Crystal, Space group, System, Functional, E(ε) − E(0) [meV/atom], Shear stress [GPa]
Ga3AlSb4, P3m1, under +1.5% shear between [1-100] and [11-20], PBE+D3(BJ), 0.636, 0.456